Simulation summary

crystal & symmetry & system & method & volume [Å³/atom] \\
\hline
MgLu$_{3}$Rh$_{3}$Cu$_{2}$ & Amm2, No. 38 & +0.8% biaxial strain in the (001) plane & PET-OMat-S (machine-learned potential) & 18.3 \\